GaIn$_{3}$As$_{4}$ [Amm2] by LDA (remark: doubtful: it includes the strain energy of another functional's geometry) -> formation energy per atom -0.21 eV/atom
RhPdZnGa [P4mm] by PET-OMat-S (machine-learned potential) -> formation energy per atom -0.59 eV/atom